Computed values

BaSrYWO6 (P-1, No. 2) / r2SCAN+U / elastic stiffness constant C44 58.5 GPa / elastic stiffness constant C55 57.8 GPa / elastic stiffness constant C66 87.4 GPa / elastic stiffness constant C14 3.0 GPa / elastic stiffness constant C15 3.7 GPa / elastic stiffness constant C16 -8.2 GPa
Y2Pt3Sn5 (Ibam), 119Sn Mössbauer spectrum / r2SCAN meta-GGA / ⟨δ⟩ relative to CaSnO3 or SnO2 1.76 mm/s
cesium scandium uranium selenide Cs3Sc2USe6 (C2/m, No. 12) / r2SCAN+rVV10 / calculated bandgap 0.07 eV
intermetallic YZr2Ga9 (P4/mmm, No. 123) / r2SCAN meta-GGA / B_0 93 GPa
intermetallic LaScAg2Sn2 (P3m1, No. 156) / r2SCAN meta-GGA / La 5d electron count per atom (filled states) 2.2 / occupied La 5d band center relative to the Fermi level -2.23 eV / La 4f electron count per atom (filled states) 0.1 / occupied La 4f band center relative to the Fermi level -1.71 eV / Sc 3d electron count per atom (filled states) 1.8 / occupied Sc 3d band center relative to the Fermi level -1.98 eV
WRhPt (Imm2) / r2SCAN meta-GGA / interband imaginary permittivity ε″ at 3 eV 36 / interband imaginary permittivity ε″ at 5 eV 9.5
C12H15ClN4O7 (P-1) / HSE06 hybrid DFT / calculated bandgap 2.28 eV
intermetallic YMgZn5 (Pnma, No. 62) / r2SCAN meta-GGA / maximum ρλ over the transport axes 23.8 ×10⁻¹⁶ Ω m²